First-principles data

## P2₁/c BaO₂H₂(101̄) on top of Cmcm tin selenide (111)
r2SCAN+rVV10 results
work of separation: 0.624 J m⁻²
shortest distance across the interface: 2.15 Å
interfacial dipole energy: -1.82 eV

## ZnS₀.₃₁₂₅Se₀.₁₈₇₅Te₀.₅/gallium arsenide heterojunction grown on In₀.₃₁₂₅Ga₀.₆₈₇₅As(110)
HSE06 + SOC results
valence-band edge of the first layer above that of the second layer: -0.551 eV
computed band gap Eg of the first layer: 2.06 eV
computed band gap Eg of the second layer: 0.852 eV